With r2SCAN meta-GGA, we obtain for ZrTi₂Ga₄ in I4/mmm a density of 6.68 g/cm³, an energy above competing phases of -6 meV/atom, a cohesive energy of 4.36 eV/atom and a states at Fermi level of 0.62 per eV per atom.
With r2SCAN+DMFT at 600 K with a fixed double counting, paramagnetic, we obtain for Hf5NbC6 in C2/m a paramagnet's gap by DMFT of 0.0 eV, a mass enhancement by DMFT of 1.01, an electronic heat capacity coefficient γ by DMFT, per formula unit of 5.0 mJ/(mol K²), an instantaneous local moment by DMFT of 1.628 μB and a lasting local moment by DMFT of 0.00 μB.
Calculations on the (101̄0) hexagonal potassium antimonide surface with r2SCAN meta-GGA yield a surface energy of 0.21 J/m2.
Calculations on Cs3Bi in Fm-3m with r2SCAN meta-GGA yield a net magnetic moment of 0.00 μB/atom.
With r2SCAN meta-GGA, we obtain for Sc₄Pd₇Ge₆ in Im3̄m a bulk modulus of 134 GPa.
Calculations on Ca2Al3Si in P6/mmm with r2SCAN meta-GGA yield a bulk modulus of 50 GPa.
Calculations on V₂Cr₂C₃ in Cmcm with r2SCAN meta-GGA yield a largest atomic moment of 1.47 μB, a magnetisation of 0.00 T and a size of the spin polarisation at Fermi level of 0.00 %.
Calculations on V₅Ge₄ in Pnma with r2SCAN meta-GGA yield a density of 6.87 g/cm³, an energy above competing phases of 63 meV/atom, a cohesive energy of 4.63 eV/atom and a states at Fermi level of 0.39 per eV per atom.
With r2SCANh, we obtain for melilite-type Ba₂CuGe₂O₇ a band gap by r2SCANh of 2.97 eV and an excess of the least direct gap over the band gap by r2SCANh of 0.00 eV.
Calculations on Ca₃Y₄O₉ in R32 with r2SCAN+rVV10 yield a net magnetic moment of 0.00 μB/atom.
With r2SCAN+U+rVV10, we obtain for Gd3CuO6 in P-1 a largest atomic moment of 6.85 μB, a magnetisation of 0.00 T and a lead of parallel spins over the best other order of -4 meV per magnetic atom.
Calculations on TiMnFe4 in P3m1 with r2SCAN meta-GGA yield a bulk modulus of 96 GPa.
Calculations on MoPt₂Si₃ in Pmc2₁ with r2SCAN meta-GGA yield a shear modulus of 103 GPa and a Young's modulus of 265 GPa.
With r2SCAN+U, we obtain for FeVSbO6 in P42nm a bulk modulus of 226 GPa.
Calculations on ZnInAlS₄ in I4̄ with r2SCAN meta-GGA yield a bulk modulus of 45 GPa.
With r2SCAN meta-GGA, we obtain for double perovskite Ba₂ZnMoO₆ a density of 6.62 g/cm³, an energy above competing phases of -6 meV/atom and a cohesive energy of 5.41 eV/atom.